r2SCAN predicts that Ga₃BP₃Sb in Amm2, no. 38 (remark: doubtful) has an electron effective mass m* of 0.30 m_0. r2SCAN gives Cu2In4SbPTe4 in C222 (remark: doubtful: the gap is so narrow that the bands may be inverted) an electron effective mass m* of 0.03 m_0. r2SCAN+D3(BJ) gives SbPSSe2 in Cm (remark: doubtful) an electron effective mass m* of 0.26 m_0. LDA predicts that MgGeP₂O₈ in C2/m, no. 12 has an electron effective mass m* of 0.59 m_0.